DFT results

| crystal | symmetry | system | method | remark | result |
|---|---|---|---|---|---|
| Ge | - | complex formed by an interstitial F atom and a substitutional C dopant, at the measured lattice, charge +1, Cs symmetry, local vibrational mode: the 3rd highest of 4, mainly a stretch of Ge-F | DFT (r2SCAN) | - | ¹²C→¹³C isotope shift of the harmonic frequency for the defect's C atom -3.6 cm⁻¹ |
| the reaction Al(N(CH3)2)(iPr-amd)* → Al(iPr-amd)* + N(CH3)2* on Al-terminated Ni2Al3(10-11) | - | iPr-amd: N,N'-diisopropylacetamidinate | rev-vdW-DF2 | this method missed its lab check | transition-state energy relative to the adsorbed reactant 0.70 eV |
| intermediate of the gas-phase ligand exchange Ir(EtCp)(CO)2 + AlCl3 → IrCl(CO)2 + Al(EtCp)Cl2 | - | singlet, with both the old and the new bonds | ωB97M-V//ωB97X-D3(BJ) | not checked against measurements | enthalpy relative to the separated reactants at 298 K -18.1 kJ mol⁻¹ |
| trimethylsilylated α-cristobalite SiO2(101) (2.4 OSiMe3/nm², 2.4 OH/nm²) | - | band of the antisymmetric deformation of CH3 bonded to Si (4 modes per cell) at the reacting site before the step O-H* + SiMe3(NMe2) → O-SiMe3* + HNMe2, 1.6 nm² cell | r²SCAN+rVV10 | such values missed their lab check in r2SCAN+rVV10; one of several forms of this termination | intensity-weighted band centre (harmonic) 1449 cm⁻¹; harmonic frequency ω of the deuterated analog (D for H) 1046 cm⁻¹ |
| 4H-SiC | - | complex formed by a Be atom occupying a Si lattice site and a Be atom occupying a Si lattice site, in its lowest form at each charge | DFT (r2SCAN) | the pair may not be bound; not checked against measurements | relaxation volume in charge state -2 with the Fermi level at the valence band maximum -0.8 Å3; relaxation volume at charge -2, Fermi level at the bottom of the conduction band -1.5 Å3; ∂E^f/∂ε_biax, (001) plane, tensile ε > 0, q = -2, EF = VBM 126 meV/%; rate of change of the formation energy with uniaxial-stress tensile strain along [100], q = -2, Fermi energy at the valence band edge, lowest value over orientations 17 meV/%; maximum strain derivative of the defect formation energy over orientations, uniaxial tension along [100], charge state -2, Fermi level at the VBM 110 meV/% |
| AlSb | F-43m, No. 216 | Sb on Al's site at the Sb core of the 30° Shockley partial, Burgers vector 1/6⟨112⟩, line along ⟨110⟩, glide plane (111), core structure: glide set, with its core atoms paired along the line, one defect per 17.5 Å of line | HSE06 on r²SCAN geometries | not checked against measurements; includes the potential of a charged line, which depends on the cell | charge transition level ε(+2/+1) at the dislocation core, relative to the bulk VBM 0.24 eV; charge transition level ε(+1/0) at the dislocation core, relative to the bulk VBM 0.26 eV; charge transition level ε(0/-2) at the dislocation core, relative to the bulk VBM 0.88 eV |
| Al8SbAs7 | F-43m, No. 216 | vanadium atom occupying an Al lattice site, an ordered alloy, on the 16e site with 3 As + 1 Sb neighbours at a mean 2.49 Å, with the pure elements as reservoirs | rev-vdW-DF2 with HSE06 band edges | not checked against measurements | defect formation energy E^f for a mid-gap Fermi level 1.70 eV; favoured charge state with the Fermi energy at the middle of the band gap 0.00 e |
| one H2 molecule on free-standing monolayer 1H-MoS2 with a vacancy of one Mo and all its six S neighbours | - | in its physisorption well | r²SCAN+rVV10 | the molecule can also react with the sheet | intramolecular H–H distance 0.744 angstrom; maximum atomic displacement Δr_max within the membrane 0.00 angstrom; M_tot (spin) 6 μ_B |
| unsupported 6-cation-layer (101) slab cleaved from ferroelectric o-ZrO2 (Pca21) | - | polar axis c, with 3 H2O taken up on each face and 1 × (H⁺ taken off on the positive face and H⁺ added on the negative face) per 37 Å² cell | PBEsol on r²SCAN+rVV10 geometries | not checked against measurements; the bare film is only metastable | H2O adsorption energy per cell relative to the bare film (negative = favorable) -8.741 eV |
| clean GaN(10-10) | - | reaction AsH3(g) → AsH2* + H* (dissociative adsorption; AsH2 goes to the Ga atom and H to the N atom) at two top atoms that face each other across a trough (bare Ga and bare N), 1.32 nm² cell | r²SCAN+rVV10 | not checked against measurements | E_ads before reaction (negative = bound) -0.87 eV; reaction energy ΔE, separated reactants → product -2.01 eV |
| reaction Ti(CH3CH(CH2)O)* → Ti* + CH3CH(CH2)O* on Si/Ti-terminated C54-TiSi2(131) (axes a < b < c) | - | - | RPBE//rev-vdW-DF2 | - | transition-state energy relative to the adsorbed reactant 0.99 eV |
| rearranged form of bare monoclinic HfO2(001), then modified (O replaced by 2 F: 11.4 per nm²) | - | recoil ejection of HfF4 from the surface, kick along the outward normal to the group HfF4 as a whole with ligands that it shared with its neighbours, which has 2 Hf-O, 1 Hf-F and 4 F-Hf bonds to the surface and whose Hf lies 1.22 Å below the highest atom, 1.06 nm² cell at 0 K, one trajectory after a recoil of 19.1 eV | r²SCAN molecular dynamics | may be off, as the trajectory didn't conserve energy well | E_kin,⊥(HfF4) at t = 363.11 fs 1.49 eV; E_kin,⊥(HfF4) at t = 410.8 fs 1.48 eV; E_kin,⊥(HfF4) at t = 456.25 fs 1.53 eV |